Q: What does r2SCAN with HSE06's shift give for (SiO2)0.591(La2O3)0.136(TiO2)0.193(CaO)0.08 glass (remark: a learned potential made the glass)?
A: The calculated Tauc-plot optical bandgap is 4.72 eV and the index of refraction (n) for 633 nm light is 1.780.

Task: estimate the r2SCAN with HSE06's shift result for amorphous Si55B35Ge10 oxide (remark: a learned potential made the glass).
Answer: calculated Tauc-plot optical bandgap 6.31 eV and index of refraction (n) for 633 nm light 1.485